crystal & symmetry & case & theory & remark & result \\
\hline
MnAu$_{3}$ & - & (0001) film, ~9 Å thick, outermost Au replaced by Cu & PBEsol & - & mean distance to the nearest neighbour 2.587 Å; height between the outermost atoms 6.703 Å; distance from a replaced site to the nearest atom of the rest of the film 2.606 Å \\
VW2 & I4/mmm & (001) surface, 9.2 Å film & r2SCAN & - & mean distance to the nearest neighbour 2.604 Å; distance between the film's outermost nuclei 7.317 Å; shortest distance between two atoms 2.562 Å \\
Ta$_{4}$Co$_{5}$ (100) & I4/mmm, No. 139 & 16.0-Å-thick slab & PBEsol & - & mean distance to the nearest neighbour 2.477 Å; distance between the film's outermost nuclei 15.04 Å; shortest distance between two atoms 2.436 Å \\
RbNbS$_{3}$ (010) & Cmc2$_{1}$, No. 36 & 6.1-Å-thick slab & PBEsol & - & mean distance to the nearest neighbour 2.511 Å; distance between the film's outermost nuclei 4.163 Å; shortest distance between two atoms 2.237 Å \\
TlFeBr$_{3}$ (010) & Pnma, No. 62 & 5.7-Å-thick slab & PBEsol & - & mean distance to the nearest neighbour 2.566 Å; distance between the film's outermost nuclei 5.655 Å; shortest distance between two atoms 2.343 Å \\
NbPd$_{8}$ & - & (100) film, approximately 8 Å thick, {110} in cubic notation, with nickel replacing the outermost palladium & PBEsol & - & mean distance to the nearest neighbour 2.511 Å; height between the outermost atoms 6.346 Å; distance from a replaced site to the nearest atom of the rest of the film 2.453 Å \\
TiFeCoGa (110) & F$\bar{4}$3m, No. 216 & 4.1-Å-thick slab & r2SCAN & doubtful & mean distance to the nearest neighbour 2.394 Å; distance between the film's outermost nuclei 2.463 Å; shortest distance between two atoms 2.371 Å \\
InAuZrTe3 & P21/m & (010) surface, 4.1 Å film & PBEsol & - & mean distance to the nearest neighbour 2.762 Å; distance between the film's outermost nuclei 3.652 Å; shortest distance between two atoms 2.684 Å \\
MnFeB$_{3}$ (001) & Cmcm, No. 63 & 5.9-Å-thick slab & r2SCAN & - & mean distance to the nearest neighbour 1.885 Å; distance between the film's outermost nuclei 4.552 Å; shortest distance between two atoms 1.658 Å \\
Sc$_{3}$Cu$_{4}$Si$_{2}$ (10$\bar{1}$0) & P$\bar{6}$2m, No. 189 & 11.0-Å-thick slab & r2SCAN & - & mean distance to the nearest neighbour 2.527 Å; distance between the film's outermost nuclei 9.895 Å; shortest distance between two atoms 2.447 Å \\
TiMnGaC & P63mc & (10-10) surface, 5.1 Å film & PBEsol & - & mean distance to the nearest neighbour 2.093 Å; distance between the film's outermost nuclei 5.799 Å; shortest distance between two atoms 1.882 Å \\
LaPd$_{2}$Ga (10$\bar{1}$0) & P6$_{3}$/mmc, No. 194 & 11.4-Å-thick slab & r2SCAN & - & mean distance to the nearest neighbour 2.692 Å; distance between the film's outermost nuclei 9.952 Å; shortest distance between two atoms 2.556 Å \\